1. otherwise H-covered Si(110), band of the umbrella of SiH3 bonded to Si (one mode per cell) at the reacting site after the step SiH3CH3(g) → SiH3* + CH3* (at two bonded surface atoms (bare Si and bare Si)), 1.3 nm² cell: r2SCAN+rVV10 (remark: not checked against measurements; the product may have lower forms) absolute IR intensity A per cell (E-field perpendicular to the surface) 95 km/mol
2. P21/c HfO2 with S substituting for 1.56% of the anions, no applied stress or strain, modeled with a Hf32O63S cell: r2SCAN+rVV10 (remark: not checked against measurements) energy difference from the polar Pca2_1 phase, E − E(Pca2_1) -46.7 meV per formula unit
3. rhombohedral perovskite LaAlO3, F_O–Ca_La pair, charge 0, atom: F with 2 Al at 2.01 to 2.02 Å, 1 Ca at 2.51 Å and 3 La at 2.75 to 3.02 Å, part of the defect: r2SCAN ΔSCF (remark: such values missed their lab check, which had only other elements) F 1s core-level shift with respect to F_O in the +1 charge state -0.27 eV, initial-state contribution to the F 1s core-level shift relative to substitutional F on the O site in charge state +1 -0.33 eV, core-hole screening contribution to the F 1s binding-energy shift with respect to substitutional F_O with charge +1 0.06 eV
4. SiO2/Si(111) stack, Si atom (bonded to 4 Si at 2.31 to 2.35 Å; 4.0 Å from the defect's centre; 4.2 Å into the Si from the interface) at a Si vacancy (charge -1; spin moment 1 μB; 0.9 Å into the Si from the interface) in a stack: PBEsol ΔSCF on HSE06 geometries (remark: atoms' shifts narrowly missed their lab check; one small model of the interface; the carrier is trapped on other atoms nearby; the frozen core made Si's shifts 12% too large in test molecules) final-state component of the Si 2p CLS (vs. defect-free Si interior average) 0.03 eV
5. aqueous equilibrium [Ce(C6H4O2)2(H2O)4]⁻ + C6H4O2²⁻ ⇌ [Ce(C6H4O2)2(C6H5O2)(OH)]³⁻ + 3 H2O, ligand, in any protonation state: catecholate: ωB97M-V/SMD//B3LYP-D4 with no outer waters (remark: this method missed its lab check; the method's mean absolute error on like measurements is 9.3 log units) log stability constant (log₁₀ K) at 25 °C 14.1, ΔrG⦵(25 °C) -80.6 kJ mol⁻¹
6. pristine p(2×2)-reconstructed Ge(100) with buckled dimers, C atom (bonded to 3 H and N; one of 8 alike) of intact adsorbed Hf(NMe2)4, adsorbed at an areal density of 0.78/nm²: r2SCAN ΔSCF on r2SCAN+rVV10 geometries (remark: its lab check passed, but had no case like this) BE(C 1s) relative to E_vac of the surface prior to adsorption (single-line experimental calibration) 290.92 eV
7. Ni (Fm-3m), suspended (111)-oriented film, 2.2 nm in thickness,, number of atomic layers: 11, T: 300 K, transport axis: [10-1]: r2SCAN on rescaled PBEsol geometries (remark: not checked against measurements) conductance per unit width in the ballistic limit 43.4 G₀/nm, area-normalized ballistic conductance 1.52 ×10¹⁵ S/m², ballistic conductance per unit area relative to bulk 0.896, conductivity normalised by its bulk value at the same constant τ 0.894, G↑/(G↑ + G↓) in the ballistic limit (↑ = majority spin) 37 %
8. bare Ru(0001) substrate, ordered monolayer of the sulfonic acid C10H5F17O3S (R-SO3H → RSO3* + ½ H2, R = 1H,1H,2H,2H-perfluorodecyl), coverage 3.17 molecules nm⁻², 2 per surface cell: optB88-vdW on rev-vdW-DF2 geometries (remark: this kind of calculation missed its lab check; such changes were mostly too negative; noisy by about 0.05 eV) work-function modification Δϕ due to the coating -0.79 eV
9. SiCl4 on Si-precovered (11.8 nm⁻²), Si-terminated TaSi2(10-12), surface cell area 1.53 nm²: rev-vdW-DF2 (remark: this method missed its lab check on clean surfaces) adsorption energy E_ads (negative = bound) -0.48 eV, adsorption energy difference from the bare surface (positive if weaker) -0.07 eV
10. amorphous In-Ga-Zn oxide (In:Ga:Zn = 5:1:6), O atom (bonded to 1 In, 1 Ga and 2 Zn; 3.81 Å from the defect) at interstitial H (charge +1; as a hydroxyl; nearest metals In at 2.5 Å, In at 2.6 Å, In at 2.7 Å, Ga at 2.7 Å and Zn at 3.0 Å): HSE06 on r2SCAN geometries (remark: such values missed their lab check; a learned potential made the glass) NQCC C_Q for ¹⁷O 2.08 MHz
11. MgCl2(10-14), reaction Mg(dmae)* + Cl* → Mg vacancy + MgCl(dmae)(g) (dmae = 2-dimethylaminoethoxide) at a top Mg atom (originally bonded to 5 Cl), 1.56 nm² cell: HSE06-D3(BJ)//r2SCAN+rVV10 (remark: not checked against measurements) energy cost of releasing the etch product from the surface into the gas phase 4.10 eV
12. an extra S atom in amorphous Ti42Si8N50, in one cell, at the highest saddle of the easiest endless path, with nearby atoms N 2.07, Si 2.14, Ti 2.29, Ti 2.55 Å away, without zero-point energy: PBEsol on rescaled r2SCAN geometries (remark: not checked against measurements; a cell of the glass isn't fully settled; the settled glass's own saddles weren't calculated, which makes the barrier unsure; for H in metallic glasses such barriers are mostly above the measured ones; a learned potential made the glass) activation energy Qp for permeation from gaseous triplet S2 on a per-atom basis -0.11 eV
13. CH3-functionalized α-cristobalite SiO2(101) with 4.9 Si–CH3 sites/nm², surface C atom (bonded to 3 H, and to O of the adsorbate; 3.1 Å above the adsorbate-free surface's top heavy atom) beside reacted RuO4 (turned into CH3O4Ru (with CH3 from the slab, on Si)), adsorbed at an areal density of 0.61/nm²: r2SCAN on r2SCAN+rVV10 geometries (remark: other products may be lower) Q_Bader of C (ground state) 0.47 e, Bader charge of C with the core hole (hole charge included) -0.59 e
14. reaction Ti(CH3)Cl3* → TiCl3* + CH3* on Al-terminated γ-TiAl(110) precovered with 3.7 CH3CH(CH2)CH3 per nm², surface cell area 1.37 nm²: harmonic transition-state theory on rev-vdW-DF2 (remark: this method missed its lab check on clean surfaces' barriers; the layer rearranges into a higher form than its reference, and a lower one may exist; the saddle has no imaginary mode on a rigid slab; may include a further rebuilding of the surface; may be too fast, as any rise to the separated fragments isn't counted) log10 of the forward rate constant in s⁻¹ at 200 °C 6.4, log10 of the forward rate constant in s⁻¹ at 300 °C 7.6, log10 of the forward rate constant in s⁻¹ at 400 °C 8.5
15. Si0.5Ge0.5(100)-(2×1), with one Cl on each dimer atom, etch step (*Ge)(*Si)GeCl2 + Cl(g) → (*Si)GeCl3 + *Ge• (Cl• breaking the Ge-Ge back bond; once the site has reacted with 1 Cl2), at a site where one Ge atom starts bonded to Cl at 2.18, Cl at 2.27, Si at 2.44, Ge at 2.53 Å, 1.22 nm² cell: transition-state theory on r2SCAN+rVV10 (remark: this method missed its lab check on barriers; includes the strain of a crowded layer; one random arrangement of the alloy; semilocal DFT tends to lower or remove radicals' barriers; the saddle may be that of another motion) log10 of the kinetic constant in s⁻¹ for the adsorbed molecule passing over the barrier at 25 °C 10.2, log10 of the kinetic constant in s⁻¹ for the adsorbed molecule passing over the barrier at 250 °C 11.0, log10 of the kinetic constant in s⁻¹ for the adsorbed molecule passing over the barrier at 600 °C 11.5
16. a shorted capacitor of polar (Pca21) Hf0.5Zr0.5O2 (001) between SrO-ended SrVO3(001) electrodes, 8 cation planes thick, ordered alloy, cubic perovskite SrVO3 strained to fit the film, abrupt single-domain model, polarization counted from cubic fluorite: r2SCAN+rVV10 (remark: this method missed its lab check; the electrode is strained by up to 6.8%; sensitive to spin; includes any change in the interface's bonding) electron barrier change ΔΦn upon polarization switching (away from the electrode minus toward it) -0.73 eV, effective screening length of the electrodes -0.051 Å